DFT results

Calculations on Mn at the (221)[1$\bar{1}$0] Σ9 STGB of fcc Rh (substituting for Rh, 4.62 solute atoms per nm²) with r²SCAN + Landauer transport (remark: this method missed its lab check on pure metals' clean boundaries; what a magnetic solute adds depends strongly on the functional; may not be converged) yield a specific resistance of one spin channel alone (spin up) of 1.03 fΩ m² and a specific resistance of one spin channel alone (spin down) of 1.32 fΩ m².
With r²SCAN + Landauer transport, we obtain for Mn at the (21-31) twin boundary in hcp Ru (substituting for Ru, 3.21 solute atoms per nm²) (remark: this method missed its lab check on pure metals' clean boundaries; the functionals differ widely on the added resistance; what a magnetic solute adds depends strongly on the functional; may not be converged) a specific resistance of one spin channel alone (spin up) of 1.61 fΩ m² and a specific resistance of one spin channel alone (spin down) of 1.85 fΩ m².
Calculations on the Σ9 (221)[1$\bar{1}$0] symmetric tilt grain boundary in fluorite CoSi$_{2}$ with Mn at the Si site (2.36 solute atoms per nm²) with PBEsol + Landauer transport (remark: the same calculation in r2SCAN missed its lab check on pure metals' clean boundaries; what a magnetic solute adds depends strongly on the functional; may not be converged) yield a specific resistance of one spin channel alone (spin up) of 5.39 fΩ m² and a specific resistance of one spin channel alone (spin down) of 5.56 fΩ m².
With LDA + Landauer transport, we obtain for the cobalt-containing Σ = 3 (112)[1$\bar{1}$0] symmetrical tilt boundary in face-centred cubic Ir (substituting for Ir, 1.38 solute atoms per nm²) (remark: the same calculation in r2SCAN missed its lab check on pure metals' clean boundaries; what a magnetic solute adds depends strongly on the functional; may not be converged) a specific resistance of one spin channel alone (spin up) of 1.19 fΩ m² and a specific resistance of one spin channel alone (spin down) of 1.14 fΩ m².
With LDA + Landauer transport, we obtain for the L10 TiAl(101) / 7.2 O atoms per nm² / L10 TiAl(101) junction (listed from the bottom up, close-packed rows parallel, the two leads aligned) (remark: the same calculation in r2SCAN missed its lab check on sharp joins of pure metals; an idealized interface; its magnetic state is unsure) a specific resistance of one spin channel alone (spin up) of 3.92 fΩ m² and a specific resistance of one spin channel alone (spin down) of 3.92 fΩ m².